Compound	Space group	Theory	Remark	Magnetization M [μB per atom]
IrLa$_2$Li	No. 225	GGA-PBE	-	0.0
KSb$_4$F$_{13}$	No. 82	r²SCAN	-	0.0
SnPt$_3$	No. 139	r²SCAN	-	0.0
MnBrCl	No. 12	r2SCAN+rVV10	-	0.0
ZrCuGeTe$_3$	No. 160	r2SCAN+rVV10	the magnetic order is undecided	0.0
CsRbPtGe	P3m1	r2SCAN+rVV10	-	0.0
Ir$_2$NpSi$_2$	No. 139	r²SCAN	the magnetic order is undecided	0.0
SbAsO$_4$	No. 11	r²SCAN	-	0.0
Zn$_2$CuPd	No. 59	r²SCAN	-	0.0
Ta$_3$Ca$_2$Na$_2$O$_{10}$	No. 139	r²SCAN	-	0.0
LiCl	No. 225	HSE06+D3	-	0.0
HgCa$_2$N$_2$	No. 139	r2SCAN+rVV10	-	0.0
beta-ThCl$_4$	-	r2SCAN+rVV10	-	0.0
Ru$_3$Sc$_2$Ca$_2$H$_2$	No. 139	r²SCAN	-	0.0
RuNb$_3$	No. 123	r²SCAN	-	0.0
CsInS3	P21/c	r2SCAN+rVV10	-	0.0